First-principles data

In<sub>8</sub>As<sub>7</sub>PS<sub>32</sub> (P-4, no. 81) was studied in r2SCAN+rVV10, where its total magnetic moment per atom equals 0.00 μ_B/atom.
HgZnSeS (R3m) was studied in r2SCAN+rVV10, where its total magnetic moment per atom equals 0.00 μ_B/atom.
Within r²SCAN, Ni<sub>5</sub>Pt<sub>3</sub> (Immm, no. 71) is found to have a total magnetic moment per atom of 0.67 μ_B/atom.
Cs<sub>2</sub>MgGeS<sub>4</sub> (P4<sub>2</sub>/nnm, no. 134) was studied in HSE06+D3, where its total magnetic moment per atom equals 0.00 μ_B/atom.
Within r2SCAN+rVV10, Ta<sub>26</sub>W<sub>3</sub>Bi (P4/mmm, no. 123) is found to have a total magnetic moment per atom of 0.00 μ_B/atom.
Y2Si2O7 (P2/c) was studied in r2SCAN+rVV10, where its total magnetic moment per atom equals 0.00 μ_B/atom.
Sc7O3N4 (R3m) was studied in r²SCAN, where its total magnetic moment per atom equals 0.00 μ_B/atom.
NiVTcO<sub>7</sub> (P-3, no. 147) was studied in r2SCAN+U+rVV10, where its total magnetic moment per atom equals 0.00 μ_B/atom.
Nd<sub>2</sub>Ni<sub>12</sub>P<sub>7</sub> (P-6, no. 174) was studied in r²SCAN (remark: 4f moments left out), where its total magnetic moment per atom equals 0.00 μ_B/atom.
Within r2SCAN+rVV10, ZnGa<sub>2</sub>GeP<sub>4</sub> (I-4, no. 82) is found to have a total magnetic moment per atom of 0.00 μ_B/atom.
La21As16Te8 (P-3m1) was studied in r2SCAN+rVV10, where its total magnetic moment per atom equals 0.00 μ_B/atom.
Lu<sub>2</sub>SCl<sub>4</sub> (P-1, no. 2) was studied in r²SCAN, where its total magnetic moment per atom equals 0.00 μ_B/atom.